r2SCAN+rVV10//rev-vdW-DF2 predicts that the reaction MoH2Cp2(g) + 7 SiHCl3(g) → MoSi2(s) + 5 SiCl4(g) + 5 C2H2(g) + 4 H2(g) + HCl(g) (remark: this method missed its lab check, putting depositions too far uphill) has a ΔE_el for the reaction of 10.67 eV, a ΔG_rxn (200 °C, each gas at 1 bar) of 5.59 eV, a ΔG_rxn (300 °C, each gas at 1 bar) of 4.65 eV and a ΔG_rxn (400 °C, each gas at 1 bar) of 3.71 eV.
HSE06 hybrid DFT predicts that interstitial O in amorphous InGaZnO4 (cooled at 3 K/ps) (at a site where it rests at charge 0 as a peroxide ion, with O bonded to Ga at 1.98 Å, In at 2.13 Å, and O bonded to Zn at 2.01 Å, In at 2.23 Å) (remark: a learned potential made the glass; not checked against measurements, and a related check on crystals missed; the RPA puts such levels lower in energy; one site in one model) has a (0/2−) CTL below the CBM of 0.97 eV.
RPBE + a Boltzmann size-effect model predicts that PtPb (space group P63/mmc) (averaged over orientations, single crystal with fully diffuse surfaces) (remark: not checked against measurements; its bulk resistivity comes from a calculation that missed its lab check) has a square-wire resistivity at 295 K and 5 nm linewidth of 47.4 μΩ·cm, a square-wire resistivity at 295 K and 10 nm linewidth of 35.0 μΩ·cm, a square-wire resistivity at 295 K and 20 nm linewidth of 28.8 μΩ·cm and a square-wire resistivity at 295 K and 50 nm linewidth of 25.3 μΩ·cm.
harmonic transition-state theory on r2SCAN+rVV10//rev-vdW-DF2 predicts that the surface reaction CH3F(a) → CH3(a) + F(a) on the N termination of ε-TaN(10-11) (remark: the same calculation in rev-vdW-DF2 missed its lab check on barriers; a structure isn't fully relaxed) has a decadic logarithm of the forward rate coefficient in s⁻¹ at 200 °C of 10.3, a decadic logarithm of the forward rate coefficient in s⁻¹ at 300 °C of 10.9, a decadic logarithm of the forward rate coefficient in s⁻¹ at 400 °C of 11.3, a log10 of the reverse rate constant in s⁻¹ at 300 °C, per site at unit coverages of -17.6 and a log10 of the reactive sticking probability at 300 °C of 0.0.